| compound | symmetry | system | theory | remark | result |
|---|---|---|---|---|---|
| inverse spinel MgIn2O4 | #74 | point defect Cd_In (6-fold site), 1 in every 8 substituted | r²SCAN+rVV10 | doubtful: it includes the strain energy of another functional's geometry | energy of substitution 3.33 eV |
| BaCu2O2 | #141 | point defect Co_Cu, 1 in every 12 substituted | r2SCAN | - | total spin moment m_s of the cell 2 μB; maximum local spin moment 1.805 μB |
| NbWMo3(110) surface | #107 | 4.5 Å thick layer | PBEsol | - | calculated bandgap energy 0.00 eV |
| VMo4Ir5(101) surface | #123 | 10.8 Å thick layer | HISS | - | workfunction 4.39 eV |
| scheelite-type UGeO4(001) surface | - | 11.0 Å thick layer | PET-OMat-S+D3(BJ) (machine-learned potential) | - | specific surface energy 1.12 J/m^2 |
| ZrCo2P2 | P-3m1 | - | SevenNet-l3i5 (machine-learned potential) | - | K_0 172 GPa |
| LaY3In2(110) surface | #26 | 4.7 Å thick layer | HSE12 | - | calculated bandgap energy 0.00 eV |
| ordered Sn0.3125Ge0.6875 | #8 | - | r2SCAN | - | length of lattice vector a 7.303 Å; lattice parameter b 4.217 Å; cell length c 27.77 Å |
| AcCd2BiO6 | #146 | point defect N_O (site 1 of 2), 1 in every 18 substituted | HSE06 | doubtful | calculated maximum gap around the Fermi energy 1.785 eV |
| YAg4Al8 | #12 | neutral point defect Ag_Al (12-fold site), supercell size: 26 atoms | r2SCAN | - | average outward displacement of the defect's nearest neighbors 0.003 Å; largest displacement magnitude among host-lattice atoms 0.105 Å |
| ordered LiAl0.25Ga0.75Se2 | #119 | - | PET-MAD-S 1.6 (machine-learned potential) | - | K_0 41 GPa |
| LaPrLi2In10 | #139 | - | PBEsol+U | doubtful: it includes the strain energy of another functional's geometry | energy of mixing ΔE_mix (reference states: LaLiIn5 and PrLiIn5, both in space group P4/mmm) 27.87 meV/atom |
| CdI2-type CaI2 | - | two-dimensional crystal, 2 layers thick | MGGAC | - | hole effective mass (harmonic mean over directions) 3.793 m₀ |
| Co2PdSi2 | P4/mbm | Bi substituting for Si, 1 in 12 | HSE06 | - | density of electronic states g(E) within roughly 0.4 eV on either side of the Fermi level 0.358 states/eV per atom |
| ordered GaSb0.25P0.75 | #186 | - | B3LYP | doubtful: it includes the strain energy of another functional's geometry | energy of mixing ΔE_mix (reference states: GaP and GaSb, both in space group P63mc) 49.12 meV/atom |
| ordered Fe5Sn0.5Si0.5 | #12 | - | MACE-MPA-0 (machine-learned potential) | - | volume 12.3 Å^3/atom |
| SnSTe | #74 | neutral point defect V_Te, 36-atom cell, chemical potentials of the pure elements | r2SCAN | - | formation enthalpy 0.74 eV |
| Fe8Si | I4/mmm | (110) surface, 10.3 Å film | PBEsol+DMFT | - | largest long-lived d-shell local moment in the paramagnetic state 2.123 μB; maximum instantaneous local moment of a d shell 2.526 μB |
| Zr7TaAu2C4As2 | #8 | long dopant–dopant distance | r2SCAN | - | density of electronic states g(E) within roughly 0.4 eV on either side of the Fermi level 0.492 states/eV per atom |
| CaY4Pt5 | - | slab model of the (101) surface, parent-cubic {510} orientation, thickness of about 10 Å, with replacement of the outermost platinum by gold | HSE06 | - | calculated bandgap energy 0.00 eV |
| PtCu3 | #166 | point defect Zn_Cu (site 2 of 4), dopant: Zn, 16.7% | r2SCAN | - | length of lattice vector a 2.678 Å; cell length c 49.97 Å; average distance from the impurity site to the 12 nearest atoms 2.621 Å; relative variation of the volume per atom 1.682 % |
| ZrSnPt3Se10 | #156 | neutral point defect V_Pt (site 2 of 3), 45-atom cell, chemical potentials of the pure elements | r²SCAN+D3(BJ)-ATM | - | formation enthalpy 4.14 eV |
| WSnS4 | #59 | two-dimensional crystal, 4 layers thick | vdW-DF3-opt1 | - | workfunction 6.09 eV |
| Pb4CdSTe4(11-20) surface | #166 | 8.8 Å thick layer | PET-OMAD-S (machine-learned potential) | - | specific surface energy 0.26 J/m^2 |
| PtNiCu2 | #119 | neutral point defect V_Pt, supercell size: 32 atoms | PBEsol+DMFT | - | largest long-lived d-shell local moment in the paramagnetic state 0.458 μB; maximum instantaneous local moment of a d shell 1.026 μB |
| InGa4As3Sb2 | R3m | (11-20) surface, 6.3 Å film | PBEsol | - | ionisation energy 4.84 eV |
| MnAuZn6 | #123 | point defect Pd_Au, 1 in every 4 substituted | vdW-DF-cx | - | density of electronic states g(E) within roughly 0.4 eV on either side of the Fermi level 0.343 states/eV per atom; spin polarisation near the Fermi level -19.83 %; total spin moment m_s of the cell 12.44 μB; maximum local spin moment 3.093 μB |
| ZrNbRu2 | #225 | neutral point defect Ru_Nb, 32-atom cell, chemical potentials of the pure elements | SevenNet-l3i5 (machine-learned potential) | - | formation enthalpy 0.30 eV |
| MnAu4Ag | P4/mmm | (101) surface, 12.5 Å film | WC | not the ground state; doubtful | spin polarisation near the Fermi level -17.79 % |
| LaCoBN | P4/nmm | (100) surface, 9.2 Å film | LDA | - | density of electronic states g(E) within roughly 0.2 eV on either side of the Fermi level 0.367 states/eV per atom |
| Ca3CoRhO6 | #167 | neutral point defect Ca_Co, supercell size: 44 atoms | r2SCAN | - | average outward displacement of the defect's nearest neighbors 0.183 Å; largest displacement magnitude among host-lattice atoms 0.189 Å |
| TiPdCuIn | F-43m | (110) surface, 4.4 Å film | PBEsol | - | specific surface energy 1.52 J/m^2 |